Q: What does a hydrogen-like model (on r2SCAN+rVV10's band mass) give for interstitial Na in AgIn2AsS2 (I-4m2) (remark: a hydrogen-like estimate)?
A: The donor transition level below the conduction band minimum is 0.01 eV and the depth ΔE of the deepest defect level from the closer of E$_c$ and E$_v$ is 0.01 eV.

Q: What does r2SCAN, against HSE06's band edges give for the F interstitial (F$_{i}$) in Zn$_2$GaO$_2$N (Cmc2$_1$)?
A: The donor transition level below the conduction band minimum is 1.46 eV, the E$_A$ − E$_V$ is 1.18 eV and the depth ΔE of the deepest defect level from the closer of E$_c$ and E$_v$ is 1.18 eV.